Simulation summary

1. amorphous In-Ga-Zn oxide (In:Ga:Zn = 3:2:1), O atom (bonded to 2 In, 1 Ga and 1 Zn; 3.57 Å from the defect) at an O vacancy holding one H (charge +1; as H on metal; the missing O was bonded to 2 In, 1 Ga and 1 Zn; nearest metals Ga at 1.8 Å, Zn at 2.1 Å, In at 2.2 Å, In at 2.5 Å and In at 3.4 Å): DFT (r2SCAN) (remark: such values missed their lab check; a learned potential made the glass) quadrupole coupling C_Q of ¹⁷O 2.63 MHz, field-gradient asymmetry η 0.34